First-principles data

Crystal	Space group	System	Method	Result
orthorhombic protactinium zirconium nitride Pa2ZrN3	Immm, No. 71	-	DFT (r2SCAN)	V/N 15 A^3/atom
CuMnS2	R3m	(11-20) surface	DFT (r2SCAN)	vacuum work function 5.5 eV
triclinic NaTi9Ta4NS25	P1, No. 1	-	DFT (r2SCAN)	bulk elastic modulus 24 GPa
monoclinic CsNaAl2Te2S2	C2/c, No. 15	-	hybrid DFT (HSE06)	calculated E_g (direct) 3.00 eV; calculated band gap including spin-orbit coupling 2.82 eV
monoclinic cesium sodium lutetium oxide CsNa2Lu7O12	C2/m, No. 12	-	DFT (r2SCAN)	V/N 17 A^3/atom
orthorhombic Rh5CuIn6 intermetallic	Pmmn, No. 59	-	r2SCAN+rVV10	mass per unit volume 10.74 g/cm^3; energy above the lowest-energy combination of other phases 46 meV/atom; atomization energy per atom 4.49 eV atom⁻¹; density of states at the Fermi level 0.35 per eV per atom
tetragonal potassium magnesium arsenide KMgAs	P4/nmm, No. 129	-	DD-r2SCANH with spin-orbit coupling	excess of the smallest direct bandgap over the fundamental bandgap at the DD-r2SCANH level 0.04 eV
tetragonal technetium aluminum germanide Tc5Al4Ge6	I4, No. 79	-	DFT (r2SCAN)	bulk elastic modulus 186 GPa
tetragonal HfTi4Ni15 intermetallic	P4/m, No. 83	-	DFT (r2SCAN)	V/N 12 A^3/atom
rhombohedral tungsten gold carbide W2Au2C	R-3m, No. 166	-	DFT (r2SCAN)	V/N 14 A^3/atom
rhombohedral Tl(OH)F2	R3m, No. 160	-	r2SCAN+rVV10	mass per unit volume 6.55 g/cm^3; energy above the lowest-energy combination of other phases 145 meV/atom; atomization energy per atom 3.31 eV atom⁻¹
Zr8Pd9Sn7	F-43m	-	DFT (r2SCAN)	calculated band gap 0.0 eV
monoclinic Bi6MoO9Cl6	C2/m, No. 12	-	r2SCAN+D4	V/N 18 A^3/atom
cubic K3Yb2(PO4)3	Ia-3d, No. 230	-	DFT (r2SCAN)	bulk elastic modulus 92 GPa
tetragonal Y2NiRhBi2 intermetallic	P-4m2, No. 115	(112) slab, spin polarization neglected	DFT (r2SCAN)	surface formation energy 1.1 J/m^2
ScSbO4	P2/c	-	hybrid DFT (HSE06)	calculated E_g (direct) 4.04 eV; calculated band gap including spin-orbit coupling 4.04 eV